{"compound": "gas-phase abstraction pathway from GaF₃ + GeH₃ to GaF₂ + GeH₃F", "method": "ωB97X-D3(BJ)", "partial atomic charge (Hirshfeld) on Ga in product 1 [e]": 0.60, "Ge-F distance (new bond, second product) [Å]": 1.75, "Mayer bond order (MBO) of the newly formed Ge–F bond in the second product": 0.92, "Hirshfeld charge at the Ge center of the second product [e]": 0.41}